First-principles data

bare Ru(0001), tricarbonyl(1,3-cyclohexadiene)ruthenium adsorbed on a full inhibitor layer of 3-hexyne (bound by hexyne → C6H9* + ½ H2; 3.2 per nm²), 1.57 nm² cell / r2SCAN+rVV10 / shortest distance from the molecule's H to an inhibitor's H: 2.28 Å / height of the precursor's Ru above the undisturbed layer's top heavy atom: 2.6 Å / net Bader charge of the adsorbed molecule: -0.02 e